1. tetragonal O5PTa (P4/nmm), at 10 GPa: HSE12s calculated direct gap Eg,dir 6.250 eV
2. Ta2Nb3HfC6 (P3m1): r²SCAN E_form -0.79 eV atom⁻¹
3. monoclinic Al6As4GaSb3 (C2/m): HSE06 V/N 20.5 Å³ per atom
4. rhombohedral GaIn3N7Sc3 (R3m), under biaxial strain of -0.5% in the (0001) plane: r²SCAN calculated band gap 1.01 eV
5. rock-salt PbSe (Fm-3m), +1% biaxial strain in the (110) plane: vdW-DF-cx E(ε) − E(0) 1.800 meV/atom, mean in-plane stress σ∥ (positive = tensile) 0.952 GPa
6. monoclinic As2BrCClSr2 (Cm), -1.5% [010] uniaxial strain: WC calculated band gap 1.04 eV
7. monoclinic CdMgS3TeZn2 (Cm): PBEsol E_form -0.77 eV atom⁻¹
8. cubic BaF6Pd (Fm-3m): r²SCAN calculated direct gap Eg,dir 2.702 eV
9. triclinic Cl5GaH2 (P1): LDA (remark: without LO-TO splitting) highest Γ-point phonon frequency 2302 cm^-1
10. trigonal SSeTe2Zr2 (P3m1), +1% [11-20] uniaxial strain: r2SCAN+D3(BJ) V/N 27.7 Å³ per atom
11. monoclinic AsBiGa4In2P3Sb (C2): PBEsol V/N 25.3 Å³ per atom
12. trigonal Pb5S5SnTe (P3m1), under biaxial strain of -1% in the (11-20) plane: HSE06 calculated direct gap Eg,dir 0.716 eV
13. trigonal Al3CuTi2 (P3m1): PBEsol near-Fermi-level density of states (DOS, window half-width ≈ 0.2 eV) 0.691 states/eV per atom, shear modulus (VRH average) 41.27 GPa, modulus of elasticity (Hill average) 109.6 GPa, c11 153.7 GPa, c12 79.41 GPa, c13 62.52 GPa
14. fluorite-type F2Mg (Fm-3m): HSE06 calculated band gap 8.69 eV [experiment: F2Mg (P42/mnm): band gap = 12.0 eV]
15. HfSSe (P3m1), at 4 GPa: evGW0@r2SCAN calculated band gap 1.00 eV
16. half-Heusler MgNiSb: r²SCAN electron-phonon coupling constant λ 0.274, electronic mean free path ℓ at 300 K 13.22 nm